Calculated properties

Task: estimate the rev-vdW-DF2 result for MoTa$_{3}$Te$_{8}$ (P$\bar{6}$m2, #187) (remark: doubtful).
Answer: density of states within about 0.4 eV of the Fermi level 0.591 states/eV per atom

Q: What does DFT (LDA) give for Al$_{10}$MoW (P312, #149) (-1% uniaxial strain along [1-100])?
A: The density of states within about 0.4 eV of the Fermi level is 0.194 states/eV per atom.

Q: What does DFT-PBE give for NaInO (P4/mmm, #123)?
A: The density of states within about 0.4 eV of the Fermi level is 0.239 states/eV per atom.

Q: What does GFN1-xTB (tight binding) give for Ti$_{3}$NbO$_{8}$ (C2/m, #12) (-1.2% biaxial strain in the (001) plane)?
A: The density of states within about 0.4 eV of the Fermi level is 0.391 states/eV per atom, the energy relative to the unstrained cell is 1.897 meV/atom and the mean in-plane stress, positive in tension is -2.819 GPa.

Q: What does DFT-PBE give for CoIrNi (P3m1, #156) (+3% shear strain between [0001] and [11-20]) (remark: doubtful)?
A: The density of states within about 0.4 eV of the Fermi level is 1.372 states/eV per atom and the largest spin moment on one atom is 1.644 μB.

Task: estimate the DFT-PBEsol result for TaW$_{3}$Si$_{8}$ (P2/m, #10).
Answer: density of states within about 0.4 eV of the Fermi level 0.228 states/eV per atom

Q: What does DFT-PBEsol give for MoW$_{2}$Nb (C2/m, #12) (C2/m order with 44% unlike pairs)?
A: The density of states within about 0.4 eV of the Fermi level is 0.444 states/eV per atom and the energy relative to the P2/m order is 0.393 meV/atom.

Task: estimate the DFT-r2SCAN result for Cu$_{2}$CdMgO$_{4}$ (Pm, #6) (Pm order with 46% unlike pairs).
Answer: density of states within about 0.4 eV of the Fermi level 0.389 states/eV per atom, spin polarisation near the Fermi level -71.74 % and largest spin moment on one atom 0.610 μB

Q: What does AM05 give for Sn$_{4}$S$_{5}$Te$_{3}$ (Cm, #8)?
A: The density of states within about 0.4 eV of the Fermi level is 0.265 states/eV per atom.

Task: estimate the rev-vdW-DF2 result for Janus PtSSe (P3m1) (P3m1 order with 50% unlike pairs).
Answer: density of states within about 0.4 eV of the Fermi level 0.182 states/eV per atom

Task: estimate the rev-vdW-DF2 result for TiHf$_{2}$WS$_{5}$Se$_{3}$ (Pm, #6).
Answer: density of states within about 0.4 eV of the Fermi level 0.471 states/eV per atom

Task: estimate the vdW-DF-cx result for AgCa$_{2}$Ge (P4/mmm, #123) (remark: doubtful: the average over energy may be far from the value at the Fermi level itself, and can even change the other way).
Answer: density of states within about 0.4 eV of the Fermi level 0.390 states/eV per atom

Q: What does DFT-PBEsol give for NbGeO$_{4}$ (P2/c, #13)?
A: The density of states within about 0.4 eV of the Fermi level is 0.273 states/eV per atom.

Task: estimate the DFT-r2SCAN result for Ni$_{4}$CoSi$_{10}$ (Immm, #71) (-3% biaxial strain in the (100) plane, other dimensions held).
Answer: density of states within about 0.4 eV of the Fermi level 0.151 states/eV per atom, energy relative to the unstrained cell 32.38 meV/atom and mean in-plane stress, positive in tension -14.68 GPa

Q: What does vdW-DF-C09 give for ReMoW$_{2}$S$_{8}$ (P$\bar{6}$m2, #187) (+4.5% shear strain between [1-100] and [0001])?
A: The density of states within about 0.4 eV of the Fermi level is 0.253 states/eV per atom.

Task: estimate the WC result for ScZn2 (I41/amd).
Answer: density of states within about 0.4 eV of the Fermi level 0.650 states/eV per atom